Simulation summary

glassy Ge₀.₃₅Se₀.₄₅S₀.₂ by r2SCAN with HSE06's shift (remark: a learned potential made the glass; this method failed a lab check: Tauc gap, between like materials) => computed optical gap E_opt from Tauc extrapolation 1.59 eV